DFT results

Calculations on NiMgSr (Immm) with r2SCAN yield an average Sr Bader charge of 1.19 e, an average Mg Bader charge of 0.77 e and an average Ni Bader charge of -1.96 e.
With r2SCAN, we obtain for SnMoNb14 (P4/mmm) a real dielectric function ε1(633 nm) of -8.3 and an imaginary part of the dielectric function at 633 nm of 22.
With r2SCAN, we obtain for ZnAuY (Pnma) an average Y Bader charge of 1.75 e, an average Au Bader charge of -1.63 e and an average Zn Bader charge of -0.11 e.
Calculations on MgFe4P4O16 (Pm) with HSE06 yield a theoretical minimum vertical gap between the valence and conduction bands of 2.57 eV.
Calculations on C10H12Br4CuN2 (C2/c) with r²SCAN+rVV10 yield a nearest-neighbour bond length d(N–H) of 1.03 angstrom, a nearest-neighbour bond length d(H–C) of 1.08 angstrom and a nearest-neighbour bond length d(Cu–Br) of 2.38 angstrom.
With HSE06, we obtain for SrAs2O4 (C2/m) a theoretical bandgap of 4.94 eV.
Calculations on PtK2CsO2 (Pnnm) with r²SCAN+rVV10 yield a hole mass along the a-axis of 7.8 mₑ, a mh* along b of 12 mₑ and an effective hole mass along the crystallographic c axis of 12 mₑ.
With r2SCAN, we obtain for In2LaSr3 (Pmc2_1) a La 5d electron count per atom (filled states) of 2.2, an occupied La 5d band center relative to the Fermi level of -0.98 eV, a La 4f electron count per atom (filled states) of 0.1, an occupied La 4f band center relative to the Fermi level of -0.52 eV, an In 5s electron count per atom (filled states) of 1.5 and an occupied In 5s band center relative to the Fermi level of -5.01 eV.
With r2SCAN, we obtain for HfCo2Si (Cmcm) an incompressibility of 175 GPa.
Calculations on ordered Cs0.5K0.5TlTe (P-3m1) with r²SCAN+SOC yield a hole-band spin splitting of 0.00 meV, a spin-splitting parameter α of the valence band of 0.00 eV Å, a spin splitting of the conduction band of 0.00 meV and a k-linear conduction-band spin-splitting coefficient of 0.00 eV Å.
With r2SCAN, we obtain for AlKAs2O7 (P-1) an average K Bader charge of 0.89 e, an average Al Bader charge of 2.62 e, an average As Bader charge of 2.85 e and an average O Bader charge of -1.32 e.
Calculations on Zn2Pt2Ni5 (P-1) with r2SCAN yield a net magnetic moment μ of 0.35 μB per atom.